## initially unpassivated silver (111) surface with sulfur adsorbed to an areal density of 10.4 atoms/nm², cell area 0.86 nm²
r²SCAN+rVV10 results
remark: a rebuilt layer, which a real surface needn't reach; from a provisional projection
mean ICOHP of the intact Ag–Ag back bonds before modification, for surface Ag bonded to 1 S of the added atoms: -0.60 eV
final-state average ICOHP of the unbroken back bonds to Ag of surface Ag atoms having 1 added S neighbors: -0.59 eV